tungsten cluster containing 4 atoms, supported on molybdenum(110), lowest form found, unreacted with the surface by r2SCAN+rVV10 (remark: this method missed its lab check) -> energy gain per atom on clustering of isolated adatoms (positive if clustering is favorable) 0.59 eV, energy to remove one atom from the cluster as an isolated adatom 1.24 eV, ΔE per atom relative to bulk metal 1.26 eV, average energy per atom needed to remove all atoms of the cluster from the surface to vacuum as free atoms 7.09 eV, energy required to break up into separate 2- and 2-atom clusters on the surface 1.37 eV
silver cluster containing 5 atoms, supported on copper(100), lowest form found, unreacted with the surface by DFT (PBEsol) (remark: the same calculation in r2SCAN+rVV10 missed its lab check; a larger cell may hold a lower, longer shape) -> energy gain per atom on clustering of isolated adatoms (positive if clustering is favorable) 0.21 eV, energy to remove one atom from the cluster as an isolated adatom 0.23 eV, ΔE per atom relative to bulk metal 0.11 eV, average energy per atom needed to remove all atoms of the cluster from the surface to vacuum as free atoms 2.98 eV, energy required to break up into separate 3- and 2-atom clusters on the surface 0.31 eV
tungsten cluster containing 3 atoms, supported on ruthenium(0001), lowest form found, unreacted with the surface by DFT (PBEsol) (remark: the same calculation in r2SCAN+rVV10 missed its lab check) -> energy gain per atom on clustering of isolated adatoms (positive if clustering is favorable) 0.02 eV, energy to remove one atom from the cluster as an isolated adatom 0.28 eV, ΔE per atom relative to bulk metal 1.47 eV, average energy per atom needed to remove all atoms of the cluster from the surface to vacuum as free atoms 7.68 eV
a 4-atom Mo cluster on bare rutile TiO2(110), lowest form found, unreacted with the surface by rev-vdW-DF2 (remark: the same calculation in r2SCAN+rVV10 missed its lab check; depends on the slab's thickness) -> energy gain per atom on clustering of isolated adatoms (positive if clustering is favorable) 1.59 eV, energy to remove one atom from the cluster as an isolated adatom 2.52 eV, ΔE per atom relative to bulk metal 2.13 eV, average energy per atom needed to remove all atoms of the cluster from the surface to vacuum as free atoms 4.63 eV, energy required to break up into separate 2- and 2-atom clusters on the surface 2.72 eV